When InNbF6 in R-3m is calculated with r2SCAN meta-GGA, the band gap pressure coefficient is -366 meV/GPa, the theoretical bandgap volume deformation potential α_V is 6.94 eV, the theoretical a_V (lowest direct gap) is 6.94 eV and the bulk modulus is 19.0 GPa. When FrLi2H3 in Cmcm is calculated with r2SCAN meta-GGA, the E(VB) − E(VB−1) is 0.00 eV. When Sc6Pd5Si in Cmmm is calculated with r2SCAN meta-GGA, the average Bader volume per Sc atom is 10.9 Å3, the average Bader volume per Pd atom is 24.8 Å3 and the average Bader volume per Si atom is 25.2 Å3. When C8H10N2O4 in P-1 is calculated with r²SCAN+rVV10 shifted to the HSE06 gap, the photon energy hν at the 1 per micron onset of direct absorption is 4.58 eV, the theoretical absorption onset relative to the band gap is 0.21 eV, the photon energy hν at the 10 per micron onset of direct absorption is 4.88 eV, the optical absorption coefficient for vertical transitions at a wavelength of 589 nm is 0.00 per μm and the photovoltaic efficiency limit of a 0.5 μm film from direct optical transitions is 0.0 %.